Simulation summary

Compound; Space group; Case; Method; Remark; Defect formation energy [eV]
orthorhombic GaFeV2; Ama2, no. 40; neutral vacant vanadium site (Va_V) (site 2 of 2), 32-atom cell, from the pure elements; PBEsol; -; 2.79
trigonal ordered Mg0.125Zn0.875S0.875Se0.125; P3m1, no. 156; neutral vacant S site (Va_S) (site 7 of 7), 48-atom cell, from the pure elements; r2SCAN+rVV10; -; 4.34
tetragonal Ga2ZnY; P4/mmm, no. 123; neutral Zn-on-Y antisite (Zn_Y), 32-atom cell, from the pure elements; PET-MAD-S 1.6 (machine-learned potential); -; 3.09
tetragonal PdPt14Ru; P4/mmm, no. 123; neutral vacant Pt site (Va_Pt) (site 5 of 5), 32-atom cell, from the pure elements; r²SCAN; -; 0.89
cubic Co4Ba3Ge4; I-43m, no. 217; neutral Co-on-Ge antisite (Co_Ge), 33-atom cell, from the pure elements; PET-OMat-S (machine-learned potential); -; 2.10
InAl3P2As2; Amm2; neutral As vacancy (next to 2 Al and 2 In), 32-atom cell, from the pure elements; PET-OMat-S (machine-learned potential); -; 2.18
triclinic ordered Hf0.5Ti0.5NiSi4; P1, no. 1; neutral vacant Ni site (Va_Ni) (5-fold site), 36-atom cell, from the pure elements; r2SCAN+rVV10; -; 1.31
trigonal Zn4Mg2S5Te; P3, no. 143; neutral vacant Zn site (Va_Zn) (next to 3 S and 1 Te), 36-atom cell, from the pure elements; HSE06; doubtful: it includes the strain energy of another functional's geometry; 4.29